DFT results

pristine NiAl (110) facet, surface Ni atom (bonded to 6 Al and 4 Ni, and to C of the adsorbate; level with the adsorbate-free surface's top heavy atom; one of 2 alike) beside intact adsorbed Cr(CO)6, at a coverage of 1.08/nm² | r2SCAN ΔSCF on r2SCAN+rVV10 geometries (remark: its lab check passed, but had no case like this; at best metastable, as a reacted form is lower) | Ni 2p3/2 core-level binding energy (CLBE, Fermi-level reference, aligned to one measured peak): 853.57 eV | Ni 2p3/2 chemical shift referenced to the substrate's own Ni 2p3/2 line: 0.69 eV | initial-state term of ΔE_B(Ni 2p3/2) relative to the substrate line: 0.69 eV | final-state relaxation term in BE(Ni 2p3/2) − BE(substrate Ni 2p3/2): 0.00 eV
bare NiSi(010), in the setting Pnma, whose b is the shortest axis, surface Ni atom (bonded to 4 Si, and to Mg of the adsorbate; level with the adsorbate-free surface's top heavy atom) beside reacted MgCp2 (split into C5H5Mg (on Ni) and C5H5 (on Ni and Si)), coverage 0.89 per nm² | PBEsol ΔSCF on r2SCAN+rVV10 geometries (remark: its lab check passed, but had no case like this; the thin slab distorts; the surface is metastable, as it has a lower form; its calibration, in a metal, may not carry over; other products may be lower) | Ni 2p3/2 core-level binding energy (CLBE, Fermi-level reference, aligned to one measured peak): 853.04 eV